Task: estimate the r2SCAN result for an amorphous SiO2/HfO2 gate stack with 50% La–50% Tc oxide dipole layer (remark: a learned potential made the glass).
Answer: ΔVth -0.460 V, added stack thickness Δt 4.41 angstrom and per-cation energy referenced to the corresponding crystalline oxide -0.471 eV

Q: What does r2SCAN+rVV10 with HSE06 band edges give for the tetragonal GeO2(110)/AgAlO2(10-10) heterointerface?
A: The band offset VBM(film) − VBM(substrate) is -2.87 eV and the band offset CBM(film) − CBM(substrate) is -2.00 eV.

Task: estimate the a dielectric-dependent hybrid + spin-orbit coupling result for the NaSbO3–LaAl0.5Sc0.5O3 heterointerface (substrate: LaAl0.5Sc0.5O3(001)).
Answer: band offset VBM(first layer) − VBM(second layer) -0.672 eV, calculated bandgap of the first layer 3.17 eV and calculated bandgap of the second layer 6.40 eV

Task: estimate the r2SCAN+rVV10 result for ML Sb2Te3 contacted by TiC(100).
Answer: unrelaxed W_sep 0.484 J/m^2, out-of-plane spacing between the 2D layer and the electrode 2.98 angstrom, contact work function 4.65 eV and vacuum level shift on adding the 2D layer -0.125 eV

Task: estimate the r2SCAN+rVV10 result for the hexagonal Si3N4(10-10)/Sb2Te3(0001) interface.
Answer: work of separation W_sep 0.758 J/m^2, shortest interatomic distance across the interface 2.08 angstrom and interfacial dipole shift 1.66 eV

Task: estimate the r2SCAN+rVV10 result for monolayer GeSe on HfN(100) (remark: the sheet didn't stay whole).
Answer: unrelaxed W_sep 1.56 J/m^2, out-of-plane spacing between the 2D layer and the electrode 2.83 angstrom, contact work function 2.31 eV and vacuum level shift on adding the 2D layer 1.48 eV

Task: estimate the r2SCAN+rVV10 result for the NaBr(110)/AgGaSe2(101) interface.
Answer: work of separation W_sep 0.325 J/m^2, shortest interatomic distance across the interface 2.78 angstrom and interfacial dipole shift -0.633 eV

Q: What does HSE06 + spin-orbit coupling give for the Ge0.875Sn0.125–Si heterointerface (substrate: Si0.5Ge0.5(001))?
A: The band offset CBM(second layer) − CBM(first layer) is -0.544 eV, the band offset VBM(first layer) − VBM(second layer) is 1.04 eV and the calculated bandgap of the second layer is 0.793 eV.

Q: What does r2SCAN+rVV10 with HSE06 band edges give for the K2O(111)/RbTmO2(10-14) heterointerface (remark: 4f levels left out)?
A: The band offset VBM(film) − VBM(substrate) is 1.78 eV and the band offset CBM(film) − CBM(substrate) is -0.125 eV.

Q: What does r2SCAN give for TiVWB6 in No. 187?
A: The bulk modulus is 288 GPa.

Task: estimate the r2SCAN+rVV10 result for I4/mmm Y2BiO2(001) on F-43m ZnS(100) (remark: this method failed a lab check: work of separation).
Answer: work of separation W_sep 2.51 J/m^2

Task: estimate the r2SCAN result for Ta2N3F(0 0 1) in No. 12.
Answer: ionization potential 7.89 eV